Simulation summary

Q: What does r²SCAN+rVV10 give for TaCl5 on Ta-ended bare θ-TaN(0001) (non-dissociative adsorption, θ = 1.12 nm⁻²) (remark: partly dissociated, with a bond stretched by over 18%; the surface is metastable, as it has a lower form; at best metastable, as a reacted form is lower in r2SCAN+rVV10)?
A: The shortest bond from adsorbate Ta to surface Ta is 2.74 Å, the shortest bond from adsorbate Cl to surface Ta is 2.55 Å and the largest change in Ta-Cl bond length on adsorption is 0.520 Å.